First-principles data

* NaBa3IrO6 (space group R-3c): r²SCAN separation of the two highest valence bands in the VBM spin channel 0.00 eV